Calculated properties

r2SCAN gives AlScIn2N4 (I-4m2) a harmonic average of the effective mass of holes over crystal directions of 0.839 m_e.